First-principles data

Within r²SCAN, GaAs (F-43m, cubic) (under a constant hydrostatic pressure of 8 GPa, in tension along [111], other stresses relaxed, stress and strain counted from the hydrostatic state) is found to have a volume change (at 25% tensile strain) of 18.0 %. Within r²SCAN-D4//ωB97X-D3(BJ), the reactant complex of the gas-phase oxidative addition Ir(acac)(CO) + NH3 → IrH(acac)(NH2)(CO) (singlet; acac: acetylacetonate) (remark: not checked against measurements) is found to have an enthalpy at 298 K relative to the separated reactants of -198.6 kJ/mol.